{"formula": "GaIn5As4Sb2", "sg": "P3m1", "case": "Sn atom occupying an As lattice site (Sn_As) (site 1 of 4), 1 in 12", "xc": "LDA", "remark": "doubtful: it includes the strain energy of another functional's geometry", "substitution energy [eV]": 1.03}
{"formula": "AlGa2Pt4Sr", "sg": "R-3m", "case": "Ca atom occupying a Sr lattice site (Ca_Sr), 1 in 4", "xc": "LDA", "remark": "doubtful: it includes the strain energy of another functional's geometry", "substitution energy [eV]": -0.02}